Relaxed structures from a DFT study of Te on Se's site in free-standing monolayer MoSSe (Janus 2H)

They can include metastable forms and reference structures, such as a clean host or a free molecule. Learned potentials proposed many of the starting structures, and made any amorphous part.

A slab (Mo36S36Se35Te, charge +1, net moment 1 μB), relaxed in HSE06:
108
Lattice="19.289 0 0 -9.6445 16.7047 0 0 0 19" pbc="T T F"
Te 0.001 1.857 7.753
Se 3.251 1.855 8.01
Se 6.444 1.856 8.035
Se 9.645 1.855 8.042
Se 12.847 1.857 8.036
Se 16.04 1.854 8.011
Se 4.833 4.645 8.033
Se 8.04 4.643 8.043
Se 11.251 4.642 8.043
Se 14.456 4.645 8.034
Se -1.624 4.674 8.009
Se 1.626 4.673 8.009
Se -3.218 7.436 8.036
Se 0 7.44 8.028
Se 3.22 7.437 8.035
Se 6.435 7.427 8.043
Se 9.645 7.423 8.045
Se 12.856 7.428 8.043
Se -4.822 10.207 8.042
Se -1.608 10.215 8.039
Se 1.61 10.214 8.039
Se 4.822 10.207 8.042
Se 8.036 10.206 8.043
Se 11.255 10.205 8.043
Se -6.424 12.984 8.036
Se -3.209 12.99 8.039
Se 0 12.991 8.041
Se 3.211 12.991 8.039
Se 6.426 12.983 8.036
Se 9.645 12.979 8.033
Se -8.015 15.747 8.009
Se 8.016 15.748 8.01
Se -4.808 15.767 8.028
Se -1.603 15.776 8.039
Se 1.605 15.775 8.04
Se 4.808 15.767 8.028
Mo 3.223 -0.001 9.696
Mo 6.43 0 9.719
Mo 12.859 0.002 9.719
Mo 1.626 2.798 9.672
Mo 4.833 2.783 9.712
Mo 8.042 2.786 9.725
Mo 11.247 2.784 9.725
Mo 14.46 2.783 9.713
Mo 17.663 2.8 9.672
Mo 0.002 5.571 9.696
Mo 3.223 5.577 9.713
Mo 6.43 5.57 9.724
Mo 9.646 5.566 9.728
Mo 12.859 5.573 9.724
Mo 16.067 5.575 9.713
Mo -4.822 8.352 9.725
Mo -1.606 8.358 9.719
Mo 1.606 8.356 9.719
Mo 4.825 8.352 9.725
Mo 8.04 8.355 9.729
Mo 11.25 8.353 9.729
Mo -6.426 11.137 9.725
Mo -3.216 11.137 9.725
Mo 0.002 11.135 9.724
Mo 3.217 11.139 9.725
Mo 6.427 11.135 9.725
Mo 9.646 11.131 9.724
Mo -4.818 13.917 9.719
Mo -1.605 13.922 9.724
Mo 1.605 13.921 9.725
Mo 4.822 13.917 9.719
Mo 8.037 13.915 9.713
Mo 11.252 13.913 9.712
Mo 0.002 16.702 9.725
Mo 6.421 16.701 9.697
Mo 9.647 16.678 9.671
S 0 1.853 11.153
S 3.207 1.858 11.21
S 6.432 1.856 11.238
S 9.644 1.853 11.244
S 12.859 1.857 11.238
S 16.084 1.857 11.21
S -1.605 4.638 11.211
S 1.608 4.636 11.211
S 4.82 4.636 11.234
S 8.035 4.642 11.244
S 11.256 4.64 11.244
S 14.469 4.637 11.234
S -3.209 7.424 11.238
S 0 7.415 11.229
S 3.212 7.426 11.238
S 6.433 7.425 11.244
S 9.644 7.422 11.247
S 12.859 7.427 11.245
S -4.821 10.207 11.244
S -1.608 10.209 11.241
S 1.61 10.208 11.241
S 4.821 10.206 11.244
S 8.036 10.212 11.244
S 11.256 10.21 11.245
S -6.431 12.997 11.237
S -3.212 12.995 11.241
S 0 12.99 11.243
S 3.214 12.996 11.241
S 6.433 12.995 11.238
S 9.644 12.993 11.234
S -8.036 15.783 11.21
S -4.828 15.778 11.229
S -1.611 15.779 11.241
S 1.612 15.778 11.241
S 4.828 15.777 11.23
S 8.039 15.785 11.21

A slab (Mo36S36Se35Te), relaxed in rev-vdW-DF2:
108
Lattice="19.416 0 0 -9.708 16.8147 0 0 0 19" pbc="T T F"
Te 0.001 1.869 7.731
Se 3.271 1.867 7.992
Se 6.483 1.868 8.018
Se 9.708 1.868 8.024
Se 12.933 1.868 8.018
Se 16.145 1.866 7.992
Se -1.634 4.703 7.992
Se 1.634 4.703 7.992
Se 4.864 4.677 8.016
Se 8.093 4.672 8.026
Se 11.323 4.672 8.025
Se 14.552 4.677 8.016
Se -3.241 7.483 8.018
Se 0 7.49 8.011
Se 3.242 7.483 8.018
Se 6.475 7.475 8.026
Se 9.708 7.473 8.028
Se 12.941 7.475 8.026
Se -4.854 10.276 8.024
Se -1.618 10.28 8.022
Se 1.619 10.28 8.022
Se 4.854 10.275 8.024
Se 8.09 10.272 8.026
Se 11.326 10.272 8.026
Se -6.466 13.068 8.018
Se -3.233 13.076 8.021
Se 0 13.078 8.023
Se 3.233 13.075 8.022
Se 6.466 13.068 8.018
Se 9.708 13.066 8.016
Se -8.07 15.851 7.992
Se -4.841 15.873 8.01
Se -1.614 15.879 8.021
Se 1.614 15.879 8.021
Se 4.84 15.872 8.01
Se 8.071 15.851 7.992
Mo 6.474 -0.001 9.724
Mo 9.708 -0.001 9.73
Mo 12.942 -0.002 9.724
Mo 1.639 2.816 9.678
Mo 4.862 2.804 9.719
Mo 8.092 2.802 9.731
Mo 11.324 2.802 9.731
Mo 14.555 2.804 9.719
Mo 17.778 2.814 9.678
Mo -3.241 5.611 9.719
Mo 0 5.611 9.702
Mo 3.241 5.611 9.719
Mo 6.474 5.606 9.73
Mo 9.708 5.605 9.734
Mo 12.942 5.606 9.73
Mo -4.854 8.409 9.731
Mo -1.618 8.41 9.725
Mo 1.619 8.41 9.725
Mo 4.855 8.409 9.731
Mo 8.091 8.407 9.735
Mo 11.326 8.407 9.734
Mo -6.471 11.208 9.731
Mo -3.235 11.21 9.73
Mo 0 11.211 9.73
Mo 3.236 11.21 9.731
Mo 6.471 11.208 9.731
Mo 9.708 11.208 9.73
Mo -8.087 14.005 9.719
Mo -4.852 14.011 9.724
Mo -1.618 14.012 9.73
Mo 1.617 14.012 9.73
Mo 4.853 14.01 9.725
Mo 8.088 14.005 9.719
Mo -6.467 16.813 9.701
Mo 6.467 16.812 9.701
Mo 9.708 16.791 9.677
S 0.001 1.868 11.173
S 3.23 1.868 11.233
S 16.187 1.867 11.233
S -1.614 4.665 11.233
S 1.614 4.666 11.233
S -8.092 15.887 11.232
S 8.093 15.886 11.232
S 6.47 1.867 11.26
S 9.708 1.867 11.265
S 12.947 1.867 11.259
S 4.851 4.669 11.257
S 8.089 4.67 11.266
S 11.327 4.67 11.266
S 14.565 4.669 11.256
S -3.234 7.472 11.26
S 0 7.466 11.252
S 3.234 7.472 11.26
S 6.471 7.473 11.267
S 9.708 7.473 11.269
S 12.945 7.473 11.266
S -4.853 10.276 11.266
S -1.617 10.274 11.263
S 1.617 10.275 11.263
S 4.853 10.276 11.266
S 8.09 10.277 11.267
S 11.326 10.277 11.266
S -6.472 13.08 11.26
S -3.237 13.08 11.263
S 0 13.079 11.264
S 3.237 13.08 11.263
S 6.472 13.08 11.26
S 9.708 13.081 11.257
S -4.861 15.885 11.251
S -1.62 15.881 11.263
S 1.619 15.881 11.263
S 4.86 15.884 11.251
